Simulation summary

Calculations on a surface In atom (bonded to 3 P, and to Ru of the adsorbate; 0.2 Å below the adsorbate-free surface's top heavy atom) beside reacted RuO4 (split into O3Ru (on In and P) and O (on In and P)) on clean InP(110) (surface coverage 0.68 nm⁻²) with HSE06 ΔSCF on r2SCAN+rVV10 geometries (remark: its lab check passed, but had no case like this; its calibration, in a metal, may not carry over; other products may be lower) yield a core-level In 3d5/2 binding energy (from the vacuum level of the adsorbate-free surface, calibrated to one measured line) of 448.77 eV.
Calculations on a surface In atom (bonded to 5 O, and to F of the adsorbate; 0.8 Å below the adsorbate-free surface's top heavy atom; one of 2 alike) beside reacted XeF2 (split into FXe (on O) and F (on In)) on uncovered (111) face of In$_2$O$_3$ in its bixbyite form (surface coverage 0.56 nm⁻²) with PBEsol ΔSCF on r2SCAN+rVV10 geometries (remark: its lab check passed, but had no case like this; its calibration, in a metal, may not carry over; other products may be lower) yield a core-level In 3d5/2 binding energy (from the vacuum level of the adsorbate-free surface, calibrated to one measured line) of 449.45 eV.